{"formula": "Cl2CuO6Se2Sr2", "sg": "P2_1/c", "xc": "hybrid DFT (HSE06)", "theoretical smallest valence-to-conduction band separation at the same k-point [eV]": 3.70}